{"compound": "ClNaO2", "space_group": "Cmcm", "method": "AK13", "orientationally averaged electronic relative permittivity ε_r,∞": 2.268, "mean long-wavelength refractive index": 1.506}
{"compound": "Br4Cl2CsSbZn", "space_group": "C2", "method": "r2SCAN+D3(BJ)", "orientationally averaged electronic relative permittivity ε_r,∞": 3.370, "mean long-wavelength refractive index": 1.836}
{"compound": "strontium hafnium telluride (Sr2HfTe4)", "space_group": "Pbam", "method": "r2SCAN+D3(BJ)", "remark": "doubtful", "orientationally averaged electronic relative permittivity ε_r,∞": 7.823, "mean long-wavelength refractive index": 2.797}
{"compound": "BeZnTe2", "space_group": "Pmn21", "method": "LDA", "orientationally averaged electronic relative permittivity ε_r,∞": 8.258, "mean long-wavelength refractive index": 2.874}
{"compound": "KAgCdSeS", "space_group": "P-1", "method": "PBEsol", "orientationally averaged electronic relative permittivity ε_r,∞": 5.349, "mean long-wavelength refractive index": 2.313}
{"compound": "Cd5S2Te3", "space_group": "I-4m2", "method": "r2SCAN", "remark": "doubtful", "orientationally averaged electronic relative permittivity ε_r,∞": 6.917, "mean long-wavelength refractive index": 2.630}
{"compound": "NaAu2AlF6", "space_group": "R-3", "system": "on the lattice of NaAg2AlF6", "method": "PBEsol", "remark": "doubtful", "orientationally averaged electronic relative permittivity ε_r,∞": 3.572, "mean long-wavelength refractive index": 1.890}
{"compound": "cesium rubidium magnesium hydride (Cs2RbMg3H9)", "space_group": "R-3m", "method": "r2SCAN", "orientationally averaged electronic relative permittivity ε_r,∞": 3.292, "mean long-wavelength refractive index": 1.814, "birefringence (n_e − n_o)": 0.009}
{"compound": "pyrite platinum dinitride", "system": "+2.4% biaxial strain in the (001) plane", "method": "PBEsol", "remark": "doubtful", "orientationally averaged electronic relative permittivity ε_r,∞": 21.84, "mean long-wavelength refractive index": 4.674}
{"compound": "Ba2MgB2O6", "space_group": "R-3m", "method": "PBEsol+D3(BJ)", "orientationally averaged electronic relative permittivity ε_r,∞": 3.510, "mean long-wavelength refractive index": 1.873, "birefringence (n_e − n_o)": -0.131}
{"compound": "MgZrIrGa intermetallic", "space_group": "F-43m", "method": "SG4", "remark": "doubtful", "orientationally averaged electronic relative permittivity ε_r,∞": 19.54, "mean long-wavelength refractive index": 4.420}
{"compound": "ClFH4Mg2Rb2", "space_group": "I4/mmm", "method": "PBEsol", "orientationally averaged electronic relative permittivity ε_r,∞": 3.361, "mean long-wavelength refractive index": 1.833, "birefringence (n_e − n_o)": -0.083}
{"compound": "Ag2Cd2Cl3I3", "space_group": "Cm", "method": "PBEsol", "remark": "doubtful", "orientationally averaged electronic relative permittivity ε_r,∞": 4.933, "mean long-wavelength refractive index": 2.221}
{"compound": "NaLi2InP2", "space_group": "P-3m1", "method": "r2SCAN", "remark": "doubtful", "orientationally averaged electronic relative permittivity ε_r,∞": 10.58, "mean long-wavelength refractive index": 3.253}
{"compound": "BaSr5SO3Te2", "space_group": "Cm", "method": "PBEsol", "remark": "doubtful", "orientationally averaged electronic relative permittivity ε_r,∞": 5.319, "mean long-wavelength refractive index": 2.306}
{"compound": "potassium gold selenide (KAuSe2)", "space_group": "P4/mbm", "system": "-3% biaxial strain in the (100) plane, other dimensions held", "method": "PBEsol", "remark": "doubtful", "orientationally averaged electronic relative permittivity ε_r,∞": 8.416, "mean long-wavelength refractive index": 2.901}